## the gas-phase reaction ZrCl(OH)3 → Zr(OH)3 + Cl
PBE0-D3(BJ) results
Zr-Cl distance to the leaving ligand in the reactant: 2.382 Å
total Wiberg-Mayer bond order to the leaving ligand: 0.88
relaxed force constant of the bond that breaks: 207 N/m
Bader charge on the leaving ligand in the reactant: -0.69 e
electronic dissociation energy to unrelaxed fragments: 523 kJ/mol

## gas-phase reaction ZrCl3(Me-amd) → ZrCl2(Me-amd) + Cl, Me-amd: N,N'-dimethylacetamidinato
PBE0-D3(BJ) results
Zr-Cl distance to the leaving ligand in the reactant: 2.375 Å
total Wiberg-Mayer bond order to the leaving ligand: 0.91
relaxed force constant of the bond that breaks: 194 N/m
Bader charge on the leaving ligand in the reactant: -0.65 e
electronic dissociation energy to unrelaxed fragments: 509 kJ/mol